crystal	symmetry	case	theory	result
monoclinic ordered CdGeSb1.5P0.5	C2, monoclinic	-	r2SCANh	magnetic moment per atom 0.0 μB/atom
8H-SiC	P63mc	Zn on Si's site	the study of a defect in DD-RSH-CAM (with r2SCAN's lattice and size correction)	EC − ED (DD-RSH-CAM) 2.55 eV; DD-RSH-CAM acceptor transition level of the defect relative to the valence band maximum 1.09 eV; DD-RSH-CAM depth of the defect's deepest level from the nearer band edge 1.24 eV